Simulation summary

Q: What does r2SCAN+rVV10 give for C₂₈H₂₀Fe₂N₄O₂₀Sr (P1̄, No. 2)?
A: The maximum integrated spin magnetization within an atomic sphere is 3.88 μB.

Task: estimate the DFT (r2SCAN) result for RbRhUS₃ (Cmcm, No. 63).
Answer: maximum integrated spin magnetization within an atomic sphere 1.44 μB, average spin splitting within 1 eV below the valence band maximum 0.010 eV, mean spin-splitting energy over the first 1 eV of the unoccupied bands 0.006 eV and ΔE (lowest non-altermagnetic order minus lowest altermagnetic order) -0.2 meV per magnetic atom

Task: estimate the DFT (r2SCAN) result for Y₂MnPt₃Al₄ (P4̄m2, No. 115).
Answer: maximum integrated spin magnetization within an atomic sphere 3.67 μB

Q: What does DFT (r2SCAN) give for Mn₂RhIr₆ (C2/m, No. 12)?
A: The maximum integrated spin magnetization within an atomic sphere is 3.54 μB.

Q: What does DFT (r2SCAN) give for La4NiGe3 (Pmm2)?
A: The maximum integrated spin magnetization within an atomic sphere is 0.15 μB.

Q: What does DFT (r2SCAN) give for LaCuO₃ (P4/mbm, No. 127)?
A: The maximum integrated spin magnetization within an atomic sphere is 0.69 μB and the ΔE (lowest non-altermagnetic order minus lowest altermagnetic order) is -60 meV per magnetic atom.

Q: What does DFT (r2SCAN) give for Ag₂O(SeO₄) (Pnnm, No. 58)?
A: The maximum integrated spin magnetization within an atomic sphere is 0.20 μB.

Q: What does DFT (r2SCAN) give for Cu₃VO₆ (Cmc2₁, No. 36)?
A: The maximum integrated spin magnetization within an atomic sphere is 0.64 μB and the ΔE (lowest non-altermagnetic order minus lowest altermagnetic order) is -1.1 meV per magnetic atom.

Task: estimate the r2SCAN+U result for CoFe₂(PO₄)₃ (R3̄c, No. 167).
Answer: maximum integrated spin magnetization within an atomic sphere 3.96 μB, average spin splitting within 1 eV below the valence band maximum 0.015 eV and mean spin-splitting energy over the first 1 eV of the unoccupied bands 0.015 eV

Q: What does DFT (r2SCAN) give for Sr₂HfTcO₆ (Fm3̄m, No. 225)?
A: The maximum integrated spin magnetization within an atomic sphere is 1.62 μB.

Q: What does DFT (r2SCAN) give for Mn₄AuZnN₂ (Amm2, No. 38)?
A: The maximum integrated spin magnetization within an atomic sphere is 3.33 μB and the ΔE (lowest non-altermagnetic order minus lowest altermagnetic order) is -188 meV per magnetic atom.

Q: What does DFT (r2SCAN) give for TiCuGa (P6̄m2, No. 187)?
A: The maximum integrated spin magnetization within an atomic sphere is 0.40 μB.

Task: estimate the r2SCAN+U+rVV10 result for K₂Fe₂O(C₂O₄)₂Cl₂·4H₂O (Fdd2, No. 43).
Answer: maximum integrated spin magnetization within an atomic sphere 3.75 μB, average spin splitting within 1 eV below the valence band maximum 0.008 eV, mean spin-splitting energy over the first 1 eV of the unoccupied bands 0.004 eV and ΔE (lowest non-altermagnetic order minus lowest altermagnetic order) 4.2 meV per magnetic atom

Q: What does DFT (r2SCAN) give for Fe₃NiAs₂ (Pmc2₁, No. 26)?
A: The maximum integrated spin magnetization within an atomic sphere is 2.92 μB and the ΔE (lowest non-altermagnetic order minus lowest altermagnetic order) is -50 meV per magnetic atom.

Q: What does DFT (r2SCAN) give for CdIrAsO6 (P-31c)?
A: The maximum integrated spin magnetization within an atomic sphere is 0.77 μB.

Task: estimate the DFT (r2SCAN) result for Ti4NbFe5 (P4/mmm).
Answer: maximum integrated spin magnetization within an atomic sphere 1.40 μB